compound & space group & theory & ε(0) \\
\hline
NaBaSrO6I & F-43m & DFT-PBEsol & 25.2 \\